Simulation summary

When unstrained AlN (hexagonal, P63mc) is measured, the static permittivity is 8.5. With r²SCAN+D3(BJ), we obtain for wurtzite AlN (space group P63mc) (+2.25% shear strain between [0001] and [11-20]) a static εr of 8.1.

With r²SCAN+SOC, we obtain for Ti3NbSb2P2 (space group No. 156) (-1.5% strain applied along the [0001] axis) a DOS within ~0.2 eV of EF of 0.396 states/eV per atom.

With DFT-HSE06, we obtain for FeCaOTe (space group No. 11) a highest phonon frequency at q = 0 for the cell used in the calculation of 527.5 1/cm.

With DFT-r2SCAN, we obtain for AlCd2NaS4 (space group No. 121) an electron band mass of 0.23 m₀.

With r²SCAN+D3(BJ), we obtain for Mg2SiSe4 (space group No. 227) (remark: without LO-TO splitting) a highest-frequency Γ mode without LO–TO splitting of 404 1/cm.

Calculations on Ti3AuN (space group Pm-3m) (+3% biaxial strain in the (001) plane) with r²SCAN+SOC yield a DOS within ~0.2 eV of EF of 0.579 states/eV per atom, a maximum site-projected spin moment of 0.393 μ_B and a maximum absolute m_orb over all atomic sites of 0.013 μ_B.

With DFT-PBEsol, we obtain for SnInCu2Au2 (space group No. 107) a cell volume per atom of 17.5 Å3/atom.

With DFT-PBEsol, we obtain for Lu4Ba3O9 (space group No. 146) (shear strain of +1.5% between the [1-100] and [0001] directions) (remark: without LO-TO splitting) a highest-frequency Γ mode without LO–TO splitting of 671 1/cm.

As measured, BAs (F-43m) has a smallest direct gap of 4.12 eV (298 K, ellipsometry). With M05-2X, we obtain for cubic BAs (space group No. 216) a computed lowest direct band-gap energy E_dir of 6.284 eV.

With N12, we obtain for Hg3Cd3Se5Te (space group No. 156) (remark: without LO-TO splitting) a highest-frequency Γ mode without LO–TO splitting of 184 1/cm.

With SG4, we obtain for PtTa4 (space group No. 12) a cell volume per atom of 17.0 Å3/atom.

With SCAN, we obtain for B20 AlPd (shear strain of +0.75% between the [110] and [001] directions) a DOS within ~0.2 eV of EF of 0.252 states/eV per atom.

With HISS, we obtain for WMo2Ti3B6 (space group No. 5) a computed energy gap of 0.00 eV.

Calculations on Sc2Hf2O7 (space group Fd-3m) with r²SCAN+D3(BJ) yield an enthalpy of formation of -3.64 eV per atom.

Calculations on Ir2Ti2Ca (space group No. 139) (external pressure of 7.5 GPa) with r²SCAN+SOC yield a cell volume per atom of 18.4 Å3/atom.

Calculations on B2NP (space group No. 156) (+3% equibiaxial strain in (10-10)) with optB88-vdW yield an E_strained − E_unstrained of 26.01 meV atom⁻¹ and an average in-plane stress (tensile positive) of 14.46 GPa.